First-principles data

tetragonal Pt4Sr2GeSi3 in No. 115 / DFT-r2SCAN (remark: metallic, and in good metals electrons carry most of the heat) / B/G: 3.00 / longitudinal wave speed c_L: 4.26 km/s / transverse wave speed c_T: 2.05 km/s / mean sound speed: 2.30 km/s / θ_Debye: 258 K / minimum lattice thermal conductivity κ_min: 0.66 W/m-K
trigonal Hg2Fr3F9 in No. 164 / DFT-r2SCAN / m_e*: 2.50 m_e
O1-NiO2 in P-3m1 / r2SCAN+U+rVV10 / m_e* (∥ ab): 0.78 m_e / c-axis electron effective mass: 1.2 m_e
triclinic C20H14N6PdS4 in No. 2 / r2SCAN+rVV10 / m_e*: 8.10 m_e